RPBE run on L12 ScIr3 [Pm-3m] (remark: not checked against measurements) finished: squared Drude plasma energy = 38.5 eV²
DFT-PBEsol run on delta-Ni2Al3 [P-3m1, no. 164] (remark: not checked against measurements) finished: squared Drude plasma energy (along a) = 33.0 eV², squared Drude plasma energy (along c) = 20.5 eV²
RPBE run on B3 Ru2 [P6_3/mmc, no. 194] (remark: not checked against measurements) finished: squared Drude plasma energy (along a) = 24.3 eV², squared Drude plasma energy (along c) = 16.6 eV²
r²SCAN+SOC run on C1 Re2 [P6_3/mmc, no. 194] (remark: not checked against measurements) finished: squared Drude plasma energy (along a) = 25.2 eV², squared Drude plasma energy (along c) = 59.0 eV²
DFT-PBEsol run on AuCd-type MoIr (remark: not checked against measurements) finished: squared Drude plasma energy (along a) = 50.8 eV², squared Drude plasma energy (along b) = 51.6 eV², squared Drude plasma energy (along c) = 42.6 eV²
DFT-PBEsol run on Co2 Si2 Zr1 [I4/mmm, no. 139] (remark: not checked against measurements) finished: squared Drude plasma energy (along a) = 13.7 eV², squared Drude plasma energy (along c) = 31.2 eV²
RPBE run on NaTl-type LiZn [Fd-3m, no. 227] (remark: not checked against measurements) finished: squared Drude plasma energy = 56.6 eV²
DFT-r2SCAN run on α-yttrium dicarbide (remark: not checked against measurements) finished: squared Drude plasma energy (along a) = 41.0 eV², squared Drude plasma energy (along c) = 63.9 eV²